Simulation summary

Crystal  Case  Method  Remark  Result
non-crystalline Ga2O3  O atom (of those within 4 Å) whose 1s level changes most at an O vacancy holding one H (charge -1; with two electrons trapped on metals)  LAK ΔSCF on r2SCAN geometries  not checked against measurements; a learned potential made the glass; without the cell's charged background, about 0.2 eV higher per unit of positive charge; some sites include a lasting rearrangement of the glass; most sites are probably less stable than at charge +1  ΔEB(O 1s) relative to the O average in the defect-free film (mean of 12 sites) -0.40 eV; lowest O 1s core-level shift among 12 sites, relative to the mean O 1s binding energy of the defect-free film -1.11 eV; maximum ΔEB(O 1s) over 12 sites, referenced to the mean for O in the defect-free film 0.54 eV
surface decomposition of Al(C2H5)Br2* to Al(C2H5)Br* + Br* on the Al termination of Al3Ta(110)  -  RPBE//rev-vdW-DF2  this method puts whole depositions too far uphill  energy change of the surface reaction, each species adsorbed on its own 0.30 eV
aluminum arsenide  vacancy on Al's site, defect charge -3, conc. 1E20 cm-3, temp. 300 K, relaxation-time approx., w/o free-carrier scattering  HSE06 (partly with r2SCAN force constants) + T-matrix and Boltzmann transport  the same calculation in r2SCAN missed its lab check on dopants that give free carriers; the defect's scattering is probably a little low; the change in the bonds probably reaches beyond the atoms calculated; a lower structure may have been missed; this charge state may not be the stable one  phonon frequency f_50 at 50% of the accumulated κph 1.5 THz; phonon mean free path (MFP) at which cumulative κ reaches 50% of the total 340 nm
a-SiO2 (4.1 OH/nm²)  reaction O-H* + WCl5 → O-WCl4* + HCl at a full inhibitor layer of (dimethylamino)trimethylsilane (bound by SiMe3(NMe2) + H* → SiC3H9* + C2H7N; 2.8 per nm²), less one molecule per cell,, cell footprint 1.45 nm², gas pressure set to 10 Pa  transition-state theory on rev-vdW-DF2//r2SCAN+rVV10  not checked against measurements; from a constrained structure, not a true saddle; one patch of a glass that a learned potential made; the slab has a lower form; with estimated vibrations  Arrhenius activation energy at 400 °C, relative to the adsorbed state 0.75 eV; log10[k(400 °C)/s⁻¹] for the adsorbed precursor state reacting 7.6; common logarithm of the rate coefficient for the reverse process (per second) at 400 °C 10.2; decadic logarithm of the reaction probability per incident molecule at 400 °C -5.3
interstitial H near the interface of amorphous HfO2 on amorphous InGaZnO4  6.8 Å into the amorphous InGaZnO4 from interface 1, bonded to 1 O at charge +1, bonded to 1 O at charge -1  HSE06  one site in one model; one charge is only metastable; the glass itself may hold the carrier; the H stays a proton, with its electrons on the stack's own atoms; this method missed its lab check  E(+1/-1) − EV, with EV of amorphous InGaZnO4 3.33 eV; CTL (+1/-1) depth below the a-InGaZnO4 CBM -0.70 eV; E(+1/-1) − EV, with EV of amorphous HfO2 3.10 eV; CTL (+1/-1) depth below the a-HfO2 CBM 2.46 eV
amorphous HfO2 with 6.7 OH per nm²  reaction O-H* + WCl5 → O-WCl4* + HCl, 1.19 nm² cell  rev-vdW-DF2//r2SCAN+rVV10  r2SCAN+rVV10 missed its lab check on barriers; a higher saddle may lie on the way; one patch of a glass that a learned potential made; other bonds change too; the saddle may be that of another motion  apparent barrier (transition state vs. separated reactants) -1.77 eV
AlN (wurtzite), In content 16.7% of cation sites  (0001) film, +2% biaxial strain, one Al40In8N48 SQS  r2SCAN  not checked against measurements  piezoelectrically stiffened longitudinal sound velocity along the c axis 9.20 km/s
F/Si(100) at a coverage of 3.4 nm⁻² (substrate initially bare with p(2×2) buckled dimers)  recoil ejection of F from the surface, topmost F, bonded to 1 surface Si atom, initial velocity along the outward normal, 1.18 nm² supercell, T = 0 K  r2SCAN  Bader's method divides the host's own bonds unreliably  mean Bader charge on the bonded Si neighbors before the kick 0.83 e
bare, unpassivated (110) NiAl  surface Al atom (bonded to 6 Ni and 4 Al, and to C of the adsorbate; level with the adsorbate-free surface's top heavy atom) beside reacted InMe3 (split into C2H6In (on Al and Ni) and CH3 (on Al and Ni)), at a coverage of 1.08/nm²  RPBE ΔSCF on r2SCAN+rVV10 geometries  its lab check passed, but had no case like this; its calibration, in a metal, may not carry over; other products may be lower  Al 2p3/2 core-level binding energy relative to EF (calibrated against one experimental peak) 72.71 eV
amorphous In-Ga oxide (In:Ga = 2:1)  O atom (neighbours Ga at 1.90 Å (which has 4 O), In at 2.09 Å (5 O), Ga at 2.15 Å (4 O), In at 2.48 Å (6 O); 2.28 Å from the defect) at an O vacancy (charge +1; the missing O was bonded to 2 In and 2 Ga; nearest metals Ga at 1.8 Å, Ga at 1.9 Å, In at 2.6 Å, In at 2.9 Å and Ga at 3.4 Å)  HSE06 on r2SCAN geometries  a learned potential made the glass; this form is never the stable one in HSE06  atomic s spin population ρs in the PAW sphere 0.006 electrons; p-projected spin density integrated over the atomic PAW sphere 0.054 electrons
C2H6 on O-precovered Ru(0001) (quarter monolayer, hcp hollows, 2×2 periodicity)  intact molecule, surface coverage 0.99 nm^-2  RPBE  not checked against measurements  adsorption energy, negative when adsorption is favourable -0.02 eV
isolated C adatom on clean β-Mo2N(001)  -  rev-vdW-DF2  not checked against measurements  energy change on adsorbing an isolated atom on the surface (negative if bound) -8.139 eV